First-principles data

(0 1 0) Pd2InSb surface (space group P21/c), film 9.4 angstroms in thickness; r2SCAN meta-GGA (remark: doubtful); electronic density of states near the Fermi level (within about 0.2 eV): 0.474 states/eV per atom
NbRh3 (space group Pm-3m), (111) surface, 4.4 Å film; HSE12+SOC; electronic density of states near the Fermi level (within about 0.2 eV): 0.633 states/eV per atom
Y2Pt2Sn (space group P4/mbm); HSE06 hybrid DFT; electronic density of states near the Fermi level (within about 0.2 eV): 0.401 states/eV per atom
BaSrAu4 (space group P6/mmm), (11-20) surface, 7.1 Å film; PBEsol+D3(BJ); electronic density of states near the Fermi level (within about 0.2 eV): 0.307 states/eV per atom